Simulation summary

DFT-PBEsol predicts that the (010) surface of WRuCu2Al6 (Amm2) (6.4 Å film) (remark: doubtful) has a density of electronic states g(E) within roughly 0.2 eV on either side of the Fermi level of 0.445 states/eV per atom.
DFT-PBEsol gives a (001)-oriented surface of rubidium manganese bromide Rb3Mn2Br7 (#139) (thickness t = 13.6 Å) (remark: not the ground state) an EA of 3.15 eV.
DFT-PBEsol gives the In-Sn compound In3Sn5 (#47) a unit-cell edge length a of 4.515 angstrom, a lattice parameter b of 4.526 angstrom and a c of 10.24 angstrom.
hybrid DFT (HSE06) gives a (11-20)-oriented surface of YZnAsO (#166) (thickness t = 9.8 Å) an EA of 2.70 eV.
hybrid DFT (HSE06) predicts that a neutral selenium antisite on the mercury site (Se(Hg)) (site 3 of 3) in CdHg6SeTe6 (#44) (periodic cell with 28 atoms) has a computed largest energy gap near the Fermi level of 0.523 eV and a computed energy gap between occupied and unoccupied states of 0.523 eV.
hybrid DFT (HSE06) gives the Ta-V-W compound Ta3VW4 (#123) (remark: doubtful: it includes the strain energy of another functional's geometry) a formation enthalpy of -0.07 eV atom⁻¹.
DFT (r2SCAN) gives a titanium substitutional on manganese (Ti(Mn)) (5-fold site) in manganese nitride Mn3N2 (#123) (1 in every 24 substituted) a density of electronic states g(E) within roughly 0.4 eV on either side of the Fermi level of 0.337 states/eV per atom, a spin polarization near the Fermi level of -7.54 %, a total spin moment m_s of the cell of 3.224 Bohr magnetons and a maximum site-projected spin moment of 3.633 Bohr magnetons.
PBEsol+DMFT predicts that a (100)-oriented surface of Ru-Co-Cu compound RuCo2Cu (#119) (thickness t = 5.3 Å) has a maximum dynamically screened moment of a d shell in the paramagnetic state of 1.514 Bohr magnetons, a largest instantaneous d-shell moment m_inst of 1.844 Bohr magnetons and a quasiparticle mass renormalisation of 3.291.
DFT-PBEsol predicts that a neutral barium monovacancy (V(Ba)) in Ba4GeP (#123) (24-site supercell, all Δμ = 0 relative to the elemental phases) has a defect formation energy of 1.16 eV.
DFT (r2SCAN) predicts that a titanium substitutional on mercury (Ti(Hg)) in hexagonal HgO (1 in every 12 substituted) (remark: doubtful: it includes the strain energy of another functional's geometry) has a substitution energy of -6.50 eV.
r²SCAN+rVV10 gives the (11-20) surface of NiAgCu2 (R3m) (7.9 Å film) a work function φ of 4.32 eV.
DFT-PBEsol gives a (11-20)-oriented surface of Hf2CSn (#160) (thickness t = 9.9 Å) an E_surf of 2.27 J/m2.
Stillinger-Weber (force field) gives CdHg3S2Se2 (#38) a B_0 of 59 GPa.
PET-MAD-S 1.6 (machine-learned potential) predicts that a (010)-oriented surface of ordered Rb0.5K0.5C (#62) (thickness t = 14.3 Å) has an E_surf of 0.27 J/m2.
hybrid DFT (HSE06) predicts that a (100)-oriented surface of yttrium molybdenum oxide YMoO3 (#62) (thickness t = 11.8 Å) (remark: not the ground state) has an EA of 2.51 eV.
N12 gives a neutral gallium monovacancy (V(Ga)) (6-fold site) in platinum gallium silicide Pt6Ga8Si (#148) (30-site supercell, all Δμ = 0 relative to the elemental phases) (remark: doubtful: it includes the strain energy of another functional's geometry) a defect formation energy of 1.18 eV.
DFT-PBEsol gives the calcium titanium lead oxide CaTiPbO5 (#2) an electron effective mass m* of 0.43 m₀.
hybrid DFT (HSE06) gives Pd2SeS3 (Pc) a computed largest energy gap near the Fermi level of 0.861 eV and a computed energy gap between occupied and unoccupied states of 0.861 eV.
DFT-PBEsol gives a (10-10)-oriented surface of yttrium manganese arsenide Y6MnAs2 (#189) (thickness t = 13.5 Å) a work function φ of 3.01 eV.
DFT (r2SCAN) predicts that a (11-20)-oriented surface of Ta2BP (#194) (thickness t = 5.0 Å) has an E_surf of 3.18 J/m2.
PET-OMat-S (machine-learned potential) gives ordered Ta0.25Nb0.75Sn2 (#89) a formation enthalpy of -0.10 eV atom⁻¹.
DFT (r2SCAN) gives a palladium substitutional on copper (Pd(Cu)) (next to 3 Co, 6 Cu and 3 Ru) in Ru-Co-Cu compound Ru3Co7Cu4 (#156) (8.33% Pd substitution) a density of electronic states g(E) within roughly 0.4 eV on either side of the Fermi level of 0.791 states/eV per atom, a spin polarization near the Fermi level of -32.26 %, a total spin moment m_s of the cell of 39.69 Bohr magnetons and a maximum site-projected spin moment of 1.962 Bohr magnetons.
HISS predicts that a (11-20)-oriented surface of ordered MnAs0.5Sb0.5 (#187) (thickness t = 7.5 Å) has a work function φ of 4.73 eV.
hybrid DFT (HSE06) predicts that a (11-20)-oriented surface of barium tantalum oxide BaTa2O6 (#162) (thickness t = 8.0 Å) has an EA of 3.04 eV.